First-principles data

With ωB97M-V/C-PCM//B3LYP-D4 with no outer waters and a literature proton hydration energy, we obtain for the reaction [Cr(C2H3O2)(H2O)5]²⁺ ⇌ [Cr(C2H3O2)(OH)(H2O)4]⁺ + H⁺ in aqueous solution (ligand, in any protonation state: acetate) (remark: the same calculation in ωB97M-V/SMD missed its lab check) an acid dissociation exponent at 25 °C of -6.6.
Calculations on the aqueous equilibrium [La(HO2)2(H2O)5]⁺ ⇌ [La(HO2)2(OH)(H2O)3] + H2O + H⁺ (ligand, in any protonation state: peroxide) with PBE0-D3(BJ)/SMD//B3LYP-D4 with 12 explicit outer waters (remark: the same calculation in ωB97M-V/SMD missed its lab check; the method's mean absolute error on like measurements is 2.2 log units) yield an acid dissociation exponent at 25 °C of 9.3.
With PBE0-D3(BJ)/SMD//B3LYP-D4 with 12 explicit outer waters, we obtain for the aqueous equilibrium [Y(C3H2O4)(H2O)5]⁺ ⇌ [Y(C3H2O4)(OH)(H2O)4] + H⁺ (ligand, in any protonation state: malonate) (remark: the same calculation in ωB97M-V/SMD missed its lab check; the method's mean absolute error on like measurements is 2.2 log units) an acid dissociation exponent at 25 °C of 8.0.
Calculations on the aqueous deprotonation with ligand loss [Y(C2O4)(H2O)7]⁺ → [Y(C2O4)(OH)(H2O)5] + H2O + H⁺ (ligand, in any protonation state: oxalate) with r2SCAN-D4/SMD//B3LYP-D4 with 12 explicit outer waters (remark: the same calculation in ωB97M-V/SMD missed its lab check; the method's mean absolute error on like measurements is 2.6 log units) yield an acid dissociation exponent at 25 °C of 4.6.
Calculations on the deprotonation of aqueous [Zn(CH2N5)2(H2O)4] to give [Zn(CH2N5)2(OH)(H2O)]⁻, 2 H2O and H⁺ (ligand, in any protonation state: 5-aminotetrazolate) with ωB97M-V/C-PCM//B3LYP-D4 with no outer waters and a literature proton hydration energy (remark: the same calculation in ωB97M-V/SMD missed its lab check) yield an acid dissociation exponent at 25 °C of 5.7.
With r2SCAN-D4/SMD//B3LYP-D4 with 12 explicit outer waters, we obtain for the aqueous deprotonation with ligand loss [Bi(C6H6O7)(H2O)5]⁺ → [Bi(C6H5O7)(H2O)4] + H2O + H⁺ (ligand, in any protonation state: citrate) (remark: the same calculation in ωB97M-V/SMD missed its lab check; the method's mean absolute error on like measurements is 2.6 log units) an acid dissociation exponent at 25 °C of -1.3.
Calculations on the aqueous-phase deprotonation [Sc(C3H3O4)(H2O)5]²⁺ → [Sc(C3H2O4)(H2O)4]⁺ + H⁺ + H2O (ligand, in any protonation state: malonate) with LC-ωPBE-D3(BJ)/SMD//B3LYP-D4 with no outer waters and a literature proton hydration energy (remark: the same calculation in ωB97M-V/SMD missed its lab check; the method's mean absolute error on like measurements is 4.1 log units) yield an acid dissociation exponent at 25 °C of -2.7.
With r2SCAN-D4/SMD//B3LYP-D4 with no outer waters and a literature proton hydration energy, we obtain for the loss of H⁺ from [In(C4H4O6)(H2O)4]⁺ with uptake of H2O, giving neutral [In(C4H4O6)(OH)(H2O)4] in aqueous solution (ligand, in any protonation state: L-tartrate) (remark: the same calculation in ωB97M-V/SMD missed its lab check; the method's mean absolute error on like measurements is 4.0 log units) an acid dissociation exponent at 25 °C of 1.0.
With ωB97M-V/SMD//B3LYP-D4 with 12 explicit outer waters, we obtain for the aqueous equilibrium [Au(C2H8N2)(H2O)2]³⁺ ⇌ [Au(C2H8N2)(OH)(H2O)]²⁺ + H⁺ (ligand, in any protonation state: ethylenediamine) (remark: this method missed its lab check; the method's mean absolute error on like measurements is 1.6 log units) an acid dissociation exponent at 25 °C of -1.2 and a standard Gibbs free energy change for the reaction at 25 °C of -6.6 kJ mol⁻¹.
With LC-ωPBE-D3(BJ)/SMD//B3LYP-D4 with no outer waters and a literature proton hydration energy, we obtain for the solution-phase equilibrium [Hg(HSO4)(H2O)5]⁺ ⇄ [Hg(SO4)(H2O)5] + H⁺ (solvent: water) (ligand, in any protonation state: sulfate) (remark: the same calculation in ωB97M-V/SMD missed its lab check; the method's mean absolute error on like measurements is 4.1 log units) an acid dissociation exponent at 25 °C of -0.7.
Calculations on the reaction [Pb(C2O4)(H2O)2](aq) ⇌ [Pb(C2O4)(OH)(H2O)]⁻(aq) + H⁺(aq) (ligand, in any protonation state: oxalate) with LC-ωPBE-D3(BJ)/SMD//B3LYP-D4 with no outer waters and a literature proton hydration energy (remark: the same calculation in ωB97M-V/SMD missed its lab check; the method's mean absolute error on like measurements is 4.1 log units) yield an acid dissociation exponent at 25 °C of 12.0.
Calculations on the aqueous equilibrium [Cr(CH3N5)(OH)(H2O)4]²⁺ ⇌ [Cr(CH3N5)(OH)2(H2O)3]⁺ + H⁺ (ligand, in any protonation state: 5-aminotetrazolate) with r2SCAN-D4/SMD//B3LYP-D4 with no outer waters and a literature proton hydration energy (remark: the same calculation in ωB97M-V/SMD missed its lab check; the method's mean absolute error on like measurements is 4.0 log units) yield an acid dissociation exponent at 25 °C of 1.3.
Calculations on the aqueous equilibrium [Co(C3H2O4)(H2O)4]⁺ ⇌ [Co(C3H2O4)(OH)(H2O)3] + H⁺ (ligand, in any protonation state: malonate) with PBE0-D3(BJ)/SMD//B3LYP-D4 with no outer waters and a literature proton hydration energy (remark: the same calculation in ωB97M-V/SMD missed its lab check; the method's mean absolute error on like measurements is 4.1 log units) yield an acid dissociation exponent at 25 °C of 3.6.
Calculations on the deprotonation of aqueous [Ga(C3H4N2)2(H2O)4]³⁺ to give [Ga(C3H4N2)2(OH)(H2O)3]²⁺ and H⁺ (ligand, in any protonation state: imidazole) with ωB97M-V/SMD//B3LYP-D4 with no outer waters and a literature proton hydration energy (remark: this method missed its lab check; the method's mean absolute error on like measurements is 4.1 log units) yield an acid dissociation exponent at 25 °C of -3.5 and a standard Gibbs free energy change for the reaction at 25 °C of -19.9 kJ mol⁻¹.
With PBE0-D3(BJ)/SMD//B3LYP-D4 with 12 explicit outer waters, we obtain for the solution-phase equilibrium [Ag(C2H7NO)(H2O)]⁺ ⇄ [Ag(C2H7NO)(OH)] + H⁺ (solvent: water) (ligand, in any protonation state: ethanolamine) (remark: the same calculation in ωB97M-V/SMD missed its lab check; the method's mean absolute error on like measurements is 2.2 log units) an acid dissociation exponent at 25 °C of 9.5.
With ωB97M-V/C-PCM//B3LYP-D4 with no outer waters and a literature proton hydration energy, we obtain for the reaction [Pt(NH2OH)(H2O)3]²⁺ ⇌ [Pt(NH2OH)(OH)(H2O)2]⁺ + H⁺ in aqueous solution (ligand, in any protonation state: hydroxylamine) (remark: the same calculation in ωB97M-V/SMD missed its lab check) an acid dissociation exponent at 25 °C of -8.8.